Calculated properties

KGaO2 (R-3m)
functional: r2SCAN
hole mass in the heaviest direction: 4.07 mₑ
density-of-states mass of the holes: 14.73 mₑ
holes' distance to the next band at their edge: 0.30 eV
holes' least distance to the next band, among the states near their edge: 0.04 eV